Calculated properties

α-magnesium sesquicarbide, gold at the magnesium position (AuMg), 1 in 12 by DD-RSH-CAM (remark: doubtful: the run may have ended in a false, metastable or unconverged electronic or spin state) → computed widest gap near the Fermi level 1.587 eV, computed gap between filled and empty levels 0.000 eV, net spin moment of the cell 0.250 μB, largest spin moment on one atom 0.039 μB
lanthanum yttrium nitride LaY5N6 (C2/m), scandium at the yttrium position (ScY) (site 2 of 3), 1 in 20 by PBE0-1/3 → computed widest gap near the Fermi level 2.283 eV, computed gap between filled and empty levels 2.283 eV
sodium nickel oxide Na2NiO2 (Cmc21), neutral oxygen vacancy (VO) (6-fold site), 30-atom cell by HSE06 → computed widest gap near the Fermi level 2.503 eV, computed gap between filled and empty levels 2.503 eV
yttrium scandium indium nitride Y3ScIn4N8 (Cm), neutral nitrogen vacancy (VN) (next to 4 In and 2 Y), 32-atom cell by HSE06 → computed widest gap near the Fermi level 0.230 eV, computed gap between filled and empty levels 0.000 eV
ordered Ga0.75Al0.25P0.75As0.25 (Pmm2) by HSE06 → computed widest gap near the Fermi level 2.070 eV, computed gap between filled and empty levels 2.070 eV
strontium tin fluoride SrSnF6 (P312) by r2SCANh → computed widest gap near the Fermi level 7.709 eV, computed gap between filled and empty levels 7.709 eV
TaPO5 (P4/nmm), germanium at the phosphorus position (GeP), 1 in 8 by r2SCAN → computed widest gap near the Fermi level 4.341 eV, computed gap between filled and empty levels 0.000 eV
KCrS2O8 (P-3), chlorine at the oxygen position (ClO) (4-fold site), 1 in 24 by HSE06 → computed widest gap near the Fermi level 2.113 eV, computed gap between filled and empty levels 2.113 eV, net spin moment of the cell 10 μB, largest spin moment on one atom 2.623 μB